Ti6Pd5Zn (Cmmm) | DFT-r2SCAN | field gradient Vzz (Zn) -3.56 ×10²¹ V/m² | field gradient's asymmetry (Zn) 0.11 | quadrupole coupling size (Zn) 10.5 MHz | highest NQR line (Zn) 3.14 MHz
C14H10N4O6Zn (P-1) | r²SCAN+rVV10 | field gradient Vzz (Zn) -3.72 ×10²¹ V/m² | field gradient's asymmetry (Zn) 0.66 | quadrupole coupling size (Zn) 11.0 MHz | highest NQR line (Zn) 3.08 MHz
C$_{24}$H$_{24}$MnN$_{6}$O$_{10}$ (P$\bar{1}$) | r²SCAN+rVV10 | field gradient Vzz (Mn) 5.92 ×10²¹ V/m² | field gradient's asymmetry (Mn) 0.74 | quadrupole coupling size (Mn) 47.2 MHz | highest NQR line (Mn) 13.0 MHz
TaCrB$_{3}$ (Cmcm) | DFT-r2SCAN | field gradient Vzz (Ta) 10.6 ×10²¹ V/m² | field gradient's asymmetry (Ta) 0.58 | quadrupole coupling size (Ta) 814 MHz | highest NQR line (Ta) 168 MHz | field gradient Vzz (Cr) 2.37 ×10²¹ V/m² | field gradient's asymmetry (Cr) 0.90
BeIn2I4 (P21) | r²SCAN+rVV10 | field gradient Vzz (Be) 0.022 ×10²¹ V/m² | field gradient's asymmetry (Be) 0.65 | quadrupole coupling size (Be) 0.028 MHz | highest NQR line (Be) 0.015 MHz
MgScInCl6 (P-31c) | r²SCAN+rVV10 | field gradient Vzz (Mg) -0.03 ×10²¹ V/m² | field gradient's asymmetry (Mg) 0.00 | quadrupole coupling size (Mg) 0.145 MHz | highest NQR line (Mg) 0.043 MHz | field gradient Vzz (Sc) 0.00 ×10²¹ V/m² | field gradient Vzz (In) -1.71 ×10²¹ V/m²
TaNb2Mo (P4/mmm) | DFT-r2SCAN | field gradient Vzz (Ta) 4.26 ×10²¹ V/m² | field gradient's asymmetry (Ta) 0.00 | quadrupole coupling size (Ta) 327 MHz | highest NQR line (Ta) 70.0 MHz | field gradient Vzz (Nb) 0.57 ×10²¹ V/m² | field gradient's asymmetry (Nb) 0.00
ScTaCr$_{4}$ (F$\bar{4}$3m) | DFT-r2SCAN | field gradient Vzz (Sc) 0.00 ×10²¹ V/m² | field gradient Vzz (Ta) 0.00 ×10²¹ V/m² | field gradient Vzz (Cr) -0.95 ×10²¹ V/m² | field gradient's asymmetry (Cr) 0.00 | quadrupole coupling size (Cr) 3.46 MHz | highest NQR line (Cr) 1.73 MHz
Sr$_{3}$AsP (C2/c) | r²SCAN+rVV10 | field gradient Vzz (P) 2.25 ×10²¹ V/m² | field gradient's asymmetry (P) 0.49
LiBiO2 (Ibam) | r²SCAN+rVV10 | field gradient Vzz (Li) -0.156 ×10²¹ V/m² | field gradient's asymmetry (Li) 0.21 | quadrupole coupling size (Li) 0.151 MHz | highest NQR line (Li) 0.076 MHz | field gradient Vzz (Bi) -72.0 ×10²¹ V/m² | field gradient's asymmetry (Bi) 0.87
Rb2AuSbBr6 (P1) | r²SCAN+rVV10 | field gradient Vzz (Sb) 3.66 ×10²¹ V/m² | field gradient's asymmetry (Sb) 0.43 | quadrupole coupling size (Sb) 48.1 MHz | highest NQR line (Sb) 13.9 MHz
Ta$_{2}$W$_{2}$Ru (I4/mmm) | DFT-r2SCAN | field gradient Vzz (Ta) 1.33 ×10²¹ V/m² | field gradient's asymmetry (Ta) 0.00 | quadrupole coupling size (Ta) 102 MHz | highest NQR line (Ta) 21.8 MHz | field gradient Vzz (W) 3.93 ×10²¹ V/m² | field gradient's asymmetry (W) 0.00
Ce3Ru2Au2Si4 (Immm) | DFT-r2SCAN | field gradient Vzz (Ru) 8.05 ×10²¹ V/m² | field gradient's asymmetry (Ru) 0.09 | quadrupole coupling size (Ru) 89.6 MHz | highest NQR line (Ru) 26.8 MHz
Mg2RhSi2 (P4/mbm) | DFT-r2SCAN | field gradient Vzz (Mg) -0.39 ×10²¹ V/m² | field gradient's asymmetry (Mg) 0.28 | quadrupole coupling size (Mg) 1.90 MHz | highest NQR line (Mg) 0.562 MHz | field gradient Vzz (Rh) 11.1 ×10²¹ V/m² | field gradient's asymmetry (Rh) 0.00
ScAuSn (P6$_{3}$mc) | DFT-r2SCAN | field gradient Vzz (Sc) 0.33 ×10²¹ V/m² | field gradient's asymmetry (Sc) 0.00 | quadrupole coupling size (Sc) 1.77 MHz | highest NQR line (Sc) 0.378 MHz | field gradient Vzz (Sn) 9.16 ×10²¹ V/m² | field gradient's asymmetry (Sn) 0.00
CsRh(SeO4)2 (P-3) | DFT-r2SCAN | field gradient Vzz (Cs) 5.67 ×10²¹ V/m² | field gradient's asymmetry (Cs) 0.00 | quadrupole coupling size (Cs) 0.471 MHz | highest NQR line (Cs) 0.101 MHz | field gradient Vzz (Rh) -3.24 ×10²¹ V/m² | field gradient's asymmetry (Rh) 0.00
Ba2HfO2S2 (I4/mmm) | DFT-r2SCAN | field gradient Vzz (Ba) 7.81 ×10²¹ V/m² | field gradient's asymmetry (Ba) 0.00 | quadrupole coupling size (Ba) 44.6 MHz | highest NQR line (Ba) 22.3 MHz | field gradient Vzz (Hf) 14.2 ×10²¹ V/m² | field gradient's asymmetry (Hf) 0.00
LiAcMgPt$_{2}$ (I$\bar{4}$m2) | DFT-r2SCAN | field gradient Vzz (Li) 0.01 ×10²¹ V/m² | field gradient Vzz (Ac) 17.4 ×10²¹ V/m² | field gradient's asymmetry (Ac) 0.00 | field gradient Vzz (Mg) -0.23 ×10²¹ V/m² | field gradient's asymmetry (Mg) 0.00 | quadrupole coupling size (Mg) 1.08 MHz
LaGdCu2O2S2 (P4mm) | DFT-r2SCAN | field gradient Vzz (O) -1.33 ×10²¹ V/m² | field gradient's asymmetry (O) 0.45 | quadrupole coupling size (O) 0.822 MHz | highest NQR line (O) 0.238 MHz
NbPd$_{5}$Zn (P4/mmm) | DFT-r2SCAN | field gradient Vzz (Nb) -2.57 ×10²¹ V/m² | field gradient's asymmetry (Nb) 0.00 | quadrupole coupling size (Nb) 19.9 MHz | highest NQR line (Nb) 3.32 MHz | field gradient Vzz (Zn) -1.42 ×10²¹ V/m² | field gradient's asymmetry (Zn) 0.00
TlMnSe$_{2}$ (R$\bar{3}$m) | DFT-r2SCAN | field gradient Vzz (Se) 0.08 ×10²¹ V/m² | field gradient's asymmetry (Se) 0.00
Mn$_{4}$SnTe$_{8}$ (R$\bar{3}$m) | r²SCAN+rVV10 | field gradient Vzz (Sn) -2.81 ×10²¹ V/m² | field gradient's asymmetry (Sn) 0.00
Tl$_{2}$Ag$_{2}$ZrSe$_{4}$ (C2/m) | r²SCAN+rVV10 | field gradient Vzz (Tl) -4.66 ×10²¹ V/m² | field gradient's asymmetry (Tl) 0.26 | field gradient Vzz (Ag) -1.53 ×10²¹ V/m² | field gradient's asymmetry (Ag) 0.24 | field gradient Vzz (Zr) 3.91 ×10²¹ V/m² | field gradient's asymmetry (Zr) 0.87
LuBiO$_{4}$ (C2/c) | DFT-r2SCAN | field gradient Vzz (Lu) -8.89 ×10²¹ V/m² | field gradient's asymmetry (Lu) 0.05 | quadrupole coupling size (Lu) 750 MHz | highest NQR line (Lu) 161 MHz | field gradient Vzz (Bi) -20.0 ×10²¹ V/m² | field gradient's asymmetry (Bi) 0.22
CrCo$_{6}$Ga$_{5}$ (Cmmm) | DFT-r2SCAN | field gradient Vzz (Cr) 0.72 ×10²¹ V/m² | field gradient's asymmetry (Cr) 0.81 | quadrupole coupling size (Cr) 2.61 MHz | highest NQR line (Cr) 1.44 MHz
CrRh$_{3}$Zn$_{2}$ (Cmmm) | DFT-r2SCAN | field gradient Vzz (Cr) 0.49 ×10²¹ V/m² | field gradient's asymmetry (Cr) 0.03 | quadrupole coupling size (Cr) 1.76 MHz | highest NQR line (Cr) 0.881 MHz
V$_{5}$WRu$_{2}$ (I4/mmm) | DFT-r2SCAN | field gradient Vzz (W) 14.9 ×10²¹ V/m² | field gradient's asymmetry (W) 0.00 | field gradient Vzz (Ru) -4.03 ×10²¹ V/m² | field gradient's asymmetry (Ru) 0.00 | quadrupole coupling size (Ru) 44.8 MHz | highest NQR line (Ru) 13.5 MHz
Y$_{8}$CAs$_{3}$S$_{3}$ (R$\bar{3}$m) | DFT-r2SCAN | field gradient Vzz (C) -0.21 ×10²¹ V/m² | field gradient's asymmetry (C) 0.00 | field gradient Vzz (As) -2.29 ×10²¹ V/m² | field gradient's asymmetry (As) 0.24 | quadrupole coupling size (As) 17.2 MHz | highest NQR line (As) 8.69 MHz
LaMgFe$_{2}$Al$_{7}$ (Pbam) | DFT-r2SCAN | field gradient Vzz (La) -9.00 ×10²¹ V/m² | field gradient's asymmetry (La) 0.36 | quadrupole coupling size (La) 44.8 MHz | highest NQR line (La) 9.48 MHz | field gradient Vzz (Mg) -2.88 ×10²¹ V/m² | field gradient's asymmetry (Mg) 0.27
MnNbO$_{3}$F (P2$_{1}$/m) | r²SCAN+U | field gradient Vzz (Mn) -8.11 ×10²¹ V/m² | field gradient's asymmetry (Mn) 0.68 | quadrupole coupling size (Mn) 64.7 MHz | highest NQR line (Mn) 18.1 MHz | field gradient Vzz (Nb) 5.95 ×10²¹ V/m² | field gradient's asymmetry (Nb) 0.43
GdTa$_{6}$Cl$_{18}$ (R$\bar{3}$) | r²SCAN+rVV10 | field gradient Vzz (Gd) -1.88 ×10²¹ V/m² | field gradient's asymmetry (Gd) 0.00 | quadrupole coupling size (Gd) 57.8 MHz | highest NQR line (Gd) 28.9 MHz | field gradient Vzz (Ta) -16.3 ×10²¹ V/m² | field gradient's asymmetry (Ta) 0.01
Eu3US6 (R-3) | r²SCAN+rVV10 | field gradient Vzz (Eu) -7.09 ×10²¹ V/m² | field gradient's asymmetry (Eu) 0.06 | quadrupole coupling size (Eu) 155 MHz | highest NQR line (Eu) 46.4 MHz